Simulation summary

CuHg2InSe4 (Cm), interstitial H | r2SCAN+rVV10, against HSE06's band edges | formation energy of interstitial H⁺ at the valence-band top: 0.89 eV
Pb16Ti15RuO48 (I4/mmm) | r2SCANh | computed band gap: 1.43 eV